Calculated properties

With r2SCAN with HSE06 band edges, we obtain for the Co interstitial (Co_{i}) in cubic Dy2O3 a ZPL for capture of a valence-band hole (initial charge state +1) of 2.78 eV, a reorganisation energy λ for hole capture by a centre of charge +1 of 1.29 eV, an emission maximum assuming radiative hole capture by a center of charge +1 of 1.50 eV and an emission linewidth at 300 K for hole capture by the +1 charge state of 0.67 eV.
With HSE, we obtain for H vacancy in NaLiB2N2H10 (P-1) (site 2i at 0.47 0.59 0.62) (remark: further charges may be stable) a (+/0) donor level above the valence band of 3.66 eV, a donor ionization energy (+/0) of 1.90 eV, an acceptor ionization energy (0/-) of 4.96 eV and a (0/-) acceptor level below the conduction band of 0.60 eV.
Calculations on a (100)-oriented RhAuIn4 surface (P4/mmm, No. 123) (terminated by a half-occupied layer of AuIn2 over RhIn2) with r²SCAN yield a shift of the outer Au atoms toward the vacuum, relative to the slab midplane of -0.21 angstrom and a shift of the outer In atoms toward the vacuum, relative to the slab midplane of -0.13 angstrom.
With HSE, we obtain for a (010)-oriented K2Fe(SO4)2·6H2O Tutton salt surface (terminated by O over H, from the bulk band edges) a conduction band minimum below the vacuum level of 0.9 eV.